crystal & space group & case & method & remark & result \\
\hline
monoclinic HfO2 & P21/c & Ti on Hf's site next to interstitial N, net spin 0 μB at charge +3 and 1 μB at charge +2, in a metastable form at charge +3 & HSE06 & the host also self-traps holes; such energies were too low in their lab check & E_opt (vertical), hole photoionization to the valence band from charge +3 2.72 eV \\
hexagonal lanthanum oxide & - & substitutional Co impurity at the La site (Co(La)), net spin 3 μB at charge -1 and 2 μB at charge -2, in a metastable form at charge -2 & HISS & it has rearranged away from the named sites; such values missed their lab check & vertical absorption energy for exciting an electron from the defect at charge -2 to the conduction band 2.79 eV \\
zincblende silicon carbide & - & substitutional vanadium impurity at the Si site, net spin 1 μB at charge 0 and 2 μB at charge -1 & r2SCAN & one charge would lose its carrier to a band; such energies were too low in their lab check & vertical absorption energy for exciting an electron from the defect at charge -1 to the conduction band 0.19 eV; vertical luminescence energy for valence-band hole capture, initial defect charge -1 1.53 eV \\
anatase (titanium dioxide) & - & substitutional Zn impurity at the Ti site (Zn(Ti)), net spin 2 μB at charge +2 and 1 μB at charge +1 & HISS & the same atoms are lower as another defect; the host also self-traps holes; such values missed their lab check & E_opt (vertical), hole photoionization to the valence band from charge +2 2.79 eV \\
monoclinic gallium oxide & - & substitutional Ti impurity at the Ga site (Ti(Ga)), on the Ga site with 6 O neighbours at a mean 2.00 Å, net spin 0 μB at charge +1 and 1 μB at charge 0 & HSE06 & such energies were too low in their lab check & vertical absorption energy for exciting an electron from the defect at charge 0 to the conduction band 1.76 eV \\
ordered Hf0.5Zr0.5O2 & #7 & substitutional C impurity at the O site (C(O)), on the O site with 1 Hf + 2 Zr neighbours at a mean 2.11 Å, net spin 0 μB at charge 0 and 1 μB at charge -1, in a metastable form at charge -1 & HISS & one charge is never the lowest (negative U); a lower electronic state was found; such values missed their lab check & vertical absorption energy for exciting an electron from the defect at charge -1 to the conduction band 4.28 eV \\
α-quartz SiO2 & P3221 & Sn on Si's site next to a vacancy of Si, net spin 0 μB at charge -2 and 1 μB at charge -3 & r2SCAN & the same atoms are lower as another defect; a lower electronic state was found; it has rearranged away from the named sites; one charge is never the lowest (negative U); an unsure charge correction; such energies were too low in their lab check & vertical absorption energy for exciting an electron from the defect at charge -3 to the conduction band 4.70 eV; vertical luminescence energy for valence-band hole capture, initial defect charge -3 1.91 eV \\
baddeleyite (zirconia) & - & substitutional Sr impurity at the Zr site (Sr(Zr)), net spin 1 μB at charge -1 and 0 μB at charge -2 & r2SCAN & one charge is never the lowest (negative U); the host also self-traps holes; such energies were too low in their lab check & E_opt (vertical), hole photoionization to the valence band from charge -1 1.84 eV \\